DFT results

## F3K [R-3m]
GGA-PBEsol results
remark: without LO-TO splitting
highest optical phonon frequency at Γ: 470 1/cm

## AlF6HgRb [P312]
HISS+SOC results
remark: without LO-TO splitting
highest optical phonon frequency at Γ: 566 1/cm